DFT results

Within HSE06+D3(BJ), a 2D slab of TaMoS₃Se (Cm) (1L) (remark: doubtful: it includes the strain energy of another functional's geometry) is found to have an energy of formation of -0.90 eV per atom.
Within DFT (r2SCAN), Ti4Ga5Sn (P4/m) is found to have an energy of formation of -0.46 eV per atom.
Within PBEsol+D3(BJ), Rb4CdP2 (R-3m) is found to have an energy of formation of -0.32 eV per atom.
Within DFT (r2SCAN), Ti₂CoCu (Fm3̄m) is found to have an energy of formation of -0.15 eV per atom.
Within DFT (PBEsol), Ti₅NbCo₆ (Immm) is found to have an energy of formation of -0.37 eV per atom.
Within r²SCAN+SOC, Y3Au2Zn3 (Cmcm) (remark: doubtful: it includes the strain energy of another functional's geometry) is found to have an energy of formation of -0.67 eV per atom.
Ba₂CaTaO₆ (C2/m) was studied in SevenNet-l3i5 (machine-learned potential), where its energy of formation equals -2.81 eV per atom.
Within DFT (PBEsol), K₂TlBr₃ (Immm) is found to have an energy of formation of -1.54 eV per atom.
Within DFT (r2SCAN), MgMnIn₄Se₃S₅ (Cm) (remark: doubtful: it includes the strain energy of another functional's geometry) is found to have an energy of formation of -0.89 eV per atom.
Within PET-MAD-S 1.6+D3(BJ) (machine-learned potential), a 2D slab of ordered Sn₀.₇₅Ge₀.₂₅S₀.₂₅Se₁.₇₅ (Cm) (1L) is found to have an energy of formation of -0.30 eV per atom.
TiRhCu (I4mm) was studied in DFT (PBEsol), where its energy of formation equals -0.48 eV per atom.
Sc₃Sb₂S (P3̄m1) was studied in r²SCAN+SOC (remark: doubtful: it includes the strain energy of another functional's geometry), where its energy of formation equals -1.42 eV per atom.
Within hybrid DFT (HSE06), ordered Hg₀.₄Zn₀.₆S₀.₈Se₀.₂ (Cm) is found to have an energy of formation of -0.66 eV per atom.
TlSbF6 (C2/m) was studied in DFT-LDA (remark: doubtful: it includes the strain energy of another functional's geometry), where its energy of formation equals -2.39 eV per atom.
Within DFT (PBEsol), Au₃AgIn₅ (I4̄m2) is found to have an energy of formation of -0.19 eV per atom.
Within hybrid DFT (HSE06), TlHgGaF6 (P312) is found to have an energy of formation of -2.18 eV per atom.
Within DFT (PBEsol), melilite-type Sr₂ZnGe₂OS₆ is found to have an energy of formation of -1.30 eV per atom.
ordered WSe₁.₂₅Te₀.₇₅ (Cm) was studied in DFT-LDA (remark: doubtful: it includes the strain energy of another functional's geometry), where its energy of formation equals -0.40 eV per atom.
MoWCoNi₂Si₄ (Cm) was studied in LAK (remark: doubtful: it includes the strain energy of another functional's geometry), where its energy of formation equals 0.09 eV per atom.
PdNiSi₂ (P2₁/m) was studied in DFT (PBEsol), where its energy of formation equals -0.59 eV per atom.
ZrSc₃Ir₆In₄ (Pm) was studied in DFT (r2SCAN), where its energy of formation equals -0.71 eV per atom.
ordered In₀.₈Ga₀.₂As₀.₄Sb₀.₆ (Imm2) was studied in DFT-LDA (remark: doubtful: it includes the strain energy of another functional's geometry), where its energy of formation equals -0.12 eV per atom.
AcLaTl2TeSe3 (Pm) was studied in DFT (PBEsol), where its energy of formation equals -1.30 eV per atom.
Rb₂LiRhH₆ (P3̄m1) was studied in r²SCAN+D3(BJ), where its energy of formation equals -0.49 eV per atom.
Within SG4, Ca₄Rh₂Zn₃ (C2/m) (remark: doubtful: it includes the strain energy of another functional's geometry) is found to have an energy of formation of -0.31 eV per atom.
Within DFT (PBEsol), Ag2HgSeI2 (Cmc21) is found to have an energy of formation of -0.30 eV per atom.
Cs₂AgPbBrCl₅ (I4) was studied in SevenNet-0 (machine-learned potential), where its energy of formation equals -1.37 eV per atom.
A sheet of HgPtCl6 (C2/m) (1 layer) was studied in rVV10, where its energy of formation equals -0.56 eV per atom.
Within DFT (r2SCAN), ordered In₀.₂₅Ga₀.₇₅As₀.₁₂₅P₀.₁₂₅Sb₀.₇₅ (Imm2) is found to have an energy of formation of -0.26 eV per atom.
Within MACE-MPA-0 (machine-learned potential), YSc₂CuAl₃Ge₂ (Amm2) is found to have an energy of formation of -0.65 eV per atom.
Within SevenNet-l3i5 (machine-learned potential), LaRh2P2 (P4/nmm) is found to have an energy of formation of -1.16 eV per atom.
Within PET-MAD-S 1.6 (machine-learned potential), LaZn₂GaAl (Imm2) is found to have an energy of formation of -0.54 eV per atom.